- 4H-SiC in P63mc, Zr on C's site, 4H polytype, quasi-cubic (k) C site, charge +1, 1 unpaired electron, Zr relaxed off the site, no free-carrier scattering, 1e20 defects/cm³, averaged over directions: HSE06 (partly with r2SCAN force constants) + T-matrix and Boltzmann transport (remark: the same calculation in r2SCAN missed its lab check on dopants that give free carriers; the defect's scattering is probably a little low; leaves out scattering by the defect's spin or reorientation; from a small supercell, whose images affect the defect strongly) phonon thermal conductivity at room temperature with defect-induced force-constant changes but no mass difference 217 W/m·K